Simulation summary

According to PET-OMat-S (machine-learned potential), Nb4TlV (Amm2, no. 38) has a compression modulus of 152 GPa. At the rVV10 level, Sb2SSe2 (C2/m) shows a compression modulus of 40 GPa. At the MACE-MPA-0+D3(BJ) (machine-learned potential) level, K2O4OsRb (I-4m2, no. 119) shows a compression modulus of 43 GPa. According to GGA-PBEsol, CInNbV (P-3m1, no. 164) has a compression modulus of 160 GPa.